Calculated properties

HSE06 hybrid DFT gives the (001) surface of monoclinic ZnInGa in C2/m (17.9 Å thick) (remark: doubtful: it includes the strain energy of another functional's geometry) a surface energy of 0.77 J/m2.

MACE-MPA-0 (machine-learned potential) gives NbPtGe in Pnma a volume of 16.0 Å³/atom.

PET-OMat-S+D3(BJ) (machine-learned potential) predicts that the (010) surface of monoclinic Rb2Se5 in C2/m (12.7 Å thick) has a surface energy of 0.39 J/m2.

DFT (PBEsol) gives the (10-10) surface of hexagonal LaRuZn in P-62m (12.0 Å thick) a work function of 2.91 eV.

r2SCAN meta-GGA predicts that a neutral V vacancy (site 1 of 2) in V3Sn in P4/mmm (32-atom cell, V-rich) has a formation energy of 2.26 eV.

HSE06 hybrid DFT predicts that a neutral In-on-Ti antisite (next to 2 In and 10 Ti) in hexagonal Ti5In in P-62m (supercell of 36 atoms, under indium-rich conditions) (remark: doubtful: it includes the strain energy of another functional's geometry) has a formation energy of -0.47 eV.

r2SCAN meta-GGA predicts that substitutional Sc on the Hf site in tetragonal HfRuGa5 in P4/mmm (1 out of 4) has a lattice constant a of 4.189 Å, a lattice constant c of 6.665 Å, a mean distance from the doped site to its 14 nearest neighbours of 2.967 Å and a change in volume per atom of 0.216 %.

HSE06 hybrid DFT gives a neutral Mo-on-Si antisite (next to 1 Mo, 5 Si and 4 Zr) in Zr2MoSi6 in C222 (36-atom cell) a density of states within about 0.4 eV of the Fermi level of 0.273 states/eV per atom.

DFT (PBEsol) gives cubic ordered Ta0.75Nb0.25Co2Al in Pm-3m a density of states within about 0.4 eV of the Fermi level of 0.536 states/eV per atom, a spin polarisation near the Fermi level of 2.96 %, a largest spin moment on one atom of 0.985 μB, a magnetocrystalline anisotropy (positive for an easy axis) of 0.000 meV/atom, a magnetocrystalline anisotropy per volume (positive for an easy axis) of 0.000 MJ/m³ and an orbital moment of the most magnetic element of 0.048 μB.

r2SCAN meta-GGA predicts that a (110) film of Ni3InAl2 (about 8 Å thick (on the ordered crystal's own axes)) has a work function of 4.67 eV.

AM05 gives rhombohedral RbNbCl6 in R-3 (remark: doubtful) a mean electron effective mass of 1.90 m_e.

r²SCAN+SOC predicts that substitutional Yb on the Sc site in tetragonal Sc2IrO6 in P4_2/mnm (1 out of 8) has a density of states within about 0.4 eV of the Fermi level of 0.657 states/eV per atom.

DFT (PBEsol) gives the (100) surface of orthorhombic La3Zn2Ga in Cmmm (7.8 Å thick) a work function of 3.19 eV.

r2SCAN meta-GGA gives a neutral missing Ga atom (site 5 of 5) in monoclinic ordered Ga2.5Al0.5N2As in Cm (36-atom cell, μi = μi(pure element)) a formation energy of 3.30 eV.

r2SCAN meta-GGA gives substitutional S on the O site in cubic ordered K0.25Li0.75TaO3 in Im-3 (1 out of 24) (remark: doubtful: it includes the strain energy of another functional's geometry) a substitution energy of 4.52 eV.

HSE06 hybrid DFT predicts that a neutral missing Zn atom in cubic ZnCr2Te4 in Fd-3m (28-atom cell, μi = μi(pure element)) (remark: doubtful: it includes the strain energy of another functional's geometry) has a formation energy of 1.76 eV.

DFT (PBEsol) gives monoclinic Mg2Cd4S4TeSe in Cm a computed band gap of 0.43 eV.

r2SCAN meta-GGA gives tetragonal Hf4AlP in I422 a lattice constant a of 6.591 Å, a lattice constant c of 5.179 Å, a density of 11.39 g/cm³, a mean distance to the nearest neighbour of 2.736 Å and a shortest distance between two atoms of 2.590 Å.

DFT-LDA predicts that a nanosheet of rhombohedral Bi2Se2Te in R3m (1-layer) has a mean electron effective mass of 0.09 m_e.

MACE-MPA-0 (machine-learned potential) predicts that a neutral Al interstitial in InAlS2 in I4/mcm (32-atom cell, from the pure elements) has a formation energy of 1.16 eV.

r2SCAN meta-GGA predicts that substitutional Zn on the Pt site (site 3 of 3) in orthorhombic Y2Pt3Pd3 in Pmmm (1 out of 12) has a lattice constant a of 4.037 Å, a lattice constant b of 4.110 Å, a lattice constant c of 8.285 Å, a mean distance from the doped site to its 12 nearest neighbours of 2.888 Å and a change in volume per atom of 0.030 %.

DFT (PBEsol) gives the (311) surface of gamma′-trinickel aluminide (5.3 Å thick) a work function of 4.59 eV.

r2SCAN meta-GGA predicts that the (100) surface of tetragonal BaWFeP2 in I-4m2 (5.8 Å thick) (remark: doubtful) has a work function of 3.50 eV.

SevenNet-l3i5 (machine-learned potential) predicts that monoclinic Sr2Ca2Mg2P2BiSb in Cm has a volume of 29.1 Å³/atom.

PBEsol+DMFT gives substitutional Au on the Ag site in hexagonal AgCuFe2O4 in P-6m2 (1 out of 4) a largest lasting moment of a d shell in the paramagnet of 4.735 μB and a largest instantaneous moment of a d shell of 4.760 μB.

rev-vdW-DF2 gives Bi substituting for Sn (site 2 of 4) in Sn2S3Te in Pm (1 in 8) (remark: doubtful: it includes the strain energy of another functional's geometry) a substitution energy of 0.76 eV.

r²SCAN+D3(BJ) gives Nb substituting for Al (next to 1 N) in Al6C3N2 in R-3m (1 in 24) (remark: doubtful: the moment doesn't fit the electron count, so bands are partly filled on this k-mesh) a net spin moment of the cell of 1.882 μB and a largest spin moment on one atom of 0.654 μB.

rev-vdW-DF2 gives a neutral Ca-on-Al antisite in rhombohedral Ca2PtAl3 in R-3m (24-atom cell, μi = μi(pure element)) (remark: doubtful: it includes the strain energy of another functional's geometry) a formation energy of 1.76 eV.

DFT (PBEsol) gives a neutral N interstitial in tetragonal SrLaRh2N2 in P-4m2 (24-atom cell, μi = μi(pure element)) a formation energy of 0.98 eV.

MS-PBEl predicts that substitutional Si on the Ge site in trigonal Ba2Mg6Ge3 in P31m (1 out of 9) (remark: doubtful: the cell isn't fully relaxed) has a density of states within about 0.4 eV of the Fermi level of 0.364 states/eV per atom.

r2SCAN meta-GGA gives substitutional Si on the Ga site in rhombohedral MnGa4 in R-3m (1 out of 24) a density of states within about 0.4 eV of the Fermi level of 0.255 states/eV per atom, a net spin moment of the cell of 0.000 μB and a largest spin moment on one atom of 1.821 μB.

OFR2 gives O substituting for S (5-fold site) in Na2GeS3 in P21/c (1 in 12) (remark: doubtful: it includes the strain energy of another functional's geometry) a substitution energy of -1.16 eV.